DFT results

Compound & Space group & Case & Theory & Remark & Result \\
\hline
Mg$_{2}$NF & I4$_{1}$/amd & (110) surface, 7.4 Å film & HSEsol & - & conduction band minimum below the vacuum level 3.05 eV \\
Ba2ThCu2Se5(010) surface & C2/m & 8.4-Å-thick slab & HSEsol & - & conduction band minimum below the vacuum level 2.82 eV \\
Zn$_{8}$Hf$_{3}$Sc & P3m1 & neutral interstitial carbon, 36-atom cell, from the pure elements & GGA-PBEsol & - & defect formation enthalpy ΔH$_{f}$ 1.08 eV \\
Sb4Te3 & C2/m & Mn substituting for Sb (site 4 of 4), 1 in 24 & MS-B86bl & doubtful: it includes the strain energy of another functional's geometry & energy of substitution -0.41 eV \\
K$_{2}$SiF$_{2}$Br$_{2}$Cl$_{2}$ & Fmmm & - & HSE06 & - & enthalpy of formation -2.05 eV/atom \\
KAuCl2(100) surface & C2/m & 4.1-Å-thick slab & GAM & - & surface energy per unit area 0.09 J m⁻² \\
Y$_{2}$GeO$_{5}$ & C2/c & carbon replacing oxygen (site 5 of 5), 1 in 20 & LDA & doubtful: it includes the strain energy of another functional's geometry & energy of substitution 9.21 eV \\
GaNi$_{4}$Ta & C2/m & (010) surface, 7.8 Å film & GGA-PBEsol & - & vacuum work function 4.71 eV \\
K2MgH4 & I4/mmm & (001) surface, 13.4 Å film & optB88-vdW & doubtful: the pseudopotential, basis or grid may have caused an error & calculated energy band gap 3.89 eV \\
InHgCuTe$_{3}$ & Cm & (010) surface, 11.1 Å film & HISS & - & calculated energy band gap 1.61 eV \\
La2Au3GaAl4 & P-4m2 & - & GGA-PBEsol & - & lattice constant a 4.391 Å; lattice parameter c 10.48 Å \\
NiCuSn2 & P-3m1 & (11-20) surface, 8.0 Å film & r²SCAN & - & mean NN distance 2.547 Å; film thickness measured between the outermost atomic centers 6.022 Å; shortest nearest-neighbor distance 2.529 Å \\
Ru$_{2}$TiSi & Fm$\bar{3}$m & - & mBEEF & doubtful: it includes the strain energy of another functional's geometry & enthalpy of formation -0.99 eV/atom \\
Ga$_{2}$B$_{3}$P$_{5}$ & Imm2 & tin replacing phosphorus (next to 1 B), 1 in 15 & r2SCAN-L & doubtful: it includes the strain energy of another functional's geometry & energy of substitution 2.73 eV \\
Sn$_{3}$Ge$_{4}$C & P3m1 & neutral missing germanium atom (site 3 of 4), 32-atom cell, from the pure elements & GGA-PBEsol & - & defect formation enthalpy ΔH$_{f}$ 1.11 eV \\
ordered Cd$_{0.8}$Hg$_{0.2}$Se & R3m & - & GGA-PBEsol & without LO-TO splitting & top zone-centre optical mode 194 cm^-1 \\
ordered Al$_{1.5}$Ga$_{0.5}$GeO$_{5}$ & Pnn2 & - & LAK & doubtful: it includes the strain energy of another functional's geometry & formation energy referenced to the Pnnm phases of Ga$_{2}$GeO$_{5}$ and Al$_{2}$GeO$_{5}$ 0.443 meV atom⁻¹ \\
Os$_{2}$PuSi$_{2}$ & I4/mmm & - & HSE03 & - & calculated energy band gap 0.00 eV \\
V3MoO6 & R3 & S substituting for O (site 2 of 2), 1 in 24 & LDA & doubtful & D(E) averaged from about 0.4 eV below to about 0.4 eV above E$_{F}$ 0.645 states/eV per atom; spin polarisation in the vicinity of the Fermi level 45.86 %; net spin magnetic moment per cell 12.14 μB; maximum spin magnetic moment on a single atom 1.378 μB \\
Ga$_{3}$RuY$_{3}$Ge$_{2}$ & P$\bar{6}$2m & (10$\bar{1}$0) surface, 17.9 Å film & LDA & - & D(E) averaged from about 0.2 eV below to about 0.2 eV above E$_{F}$ 0.480 states/eV per atom \\
PdNi4 & C2/m & (001) surface, 5.3 Å film & GGA-PBEsol & - & net spin moment 0.65 μ_B/atom \\
Pd$_{9}$CrTa$_{2}$ & P4/mmm & neutral missing palladium atom (site 1 of 4), 24-atom cell, from the pure elements & r²SCAN & - & defect formation enthalpy ΔH$_{f}$ 2.11 eV \\
ZnBeS$_{2}$ & Pmn2$_{1}$ & (100) surface, 10.8 Å film & HSE12s & doubtful: it includes the strain energy of another functional's geometry & surface energy per unit area 0.49 J m⁻² \\
Co$_{4}$Pt$_{4}$Mn & I4/mmm & - & GGA-PBEsol & - & D(E) averaged from about 0.4 eV below to about 0.4 eV above E$_{F}$ 1.063 states/eV per atom; spin polarisation in the vicinity of the Fermi level -36.43 %; maximum spin magnetic moment on a single atom 3.249 μB \\
ordered Ta$_{0.75}$Nb$_{0.25}$C & R$\bar{3}$m & - & MACE-MPA-0 (machine-learned potential) & - & C44 233.5 GPa; Poisson's ratio ν$_{H}$ in the Hill approximation 0.266 \\
Sn$_{2}$NbS$_{6}$ & C2/m & - & rev-vdW-DF2 & - & D(E) averaged from about 0.4 eV below to about 0.4 eV above E$_{F}$ 0.289 states/eV per atom \\
Zr2Ti3Al & P-62c & neutral Al-on-Zr antisite, 36-atom cell, from the pure elements & PET-OMat-S (machine-learned potential) & - & defect formation enthalpy ΔH$_{f}$ -0.16 eV \\
AgNb$_{2}$F$_{12}$ & - & oxygen replacing fluorine (site 3 of 6) in a sheet, 1 in 24 & HSE06 & doubtful: it includes the strain energy of another functional's geometry & energy of substitution 2.89 eV \\
AlCo$_{3}$Si$_{5}$ & C2/c & - & PET-OMat-S (machine-learned potential) & - & average volume per atom 13.3 A^3/atom \\
Sr2Au3Al4Sb & P-4m2 & Zn substituting for Au (4-fold site), 1 in 12 & vdW-DF3-opt2 & - & D(E) averaged from about 0.4 eV below to about 0.4 eV above E$_{F}$ 0.420 states/eV per atom \\
MgCd4O5 & I-4 & - & HSE06 & - & calculated E$_{g}$ (direct) 1.643 eV; hole effective mass (harmonic mean over directions) 0.712 m_0 \\
CaRu2C2 & I4/mmm & neutral Ca vacancy, 25-atom cell, from the pure elements & r2SCAN+D3(BJ) & - & defect formation enthalpy ΔH$_{f}$ 3.08 eV \\